We ran DFT (r2SCAN) on Ga on Si's site in Ti5Si3 (P63/mcm) (remark: not checked against measurements) and found that its Ga impurity formation energy, referenced to bulk Ga and bulk Si is 0.82 eV.

When an interstitial S atom (S_i) in Al3 Ni2 (P-3m1) (most stable site, S takes a site of Ni and pushes that atom out, S next to 7 Al, host Ni displaced off the lattice sites, S taken from S2 gas) is calculated with r2SCAN+rVV10 on rescaled r2SCAN geometries (remark: not checked against measurements; the lowest interstitial has a host atom off its site, which may take a high barrier to reach; in the undisturbed crystal it would dissolve less, bind to vacancies more strongly and perhaps move faster), the energy of solution ΔE_sol (ZPE not included) is 0.53 eV and the solution energy with zero-point vibrational energy (ZPVE) evaluated at the r2SCAN level is 0.55 eV.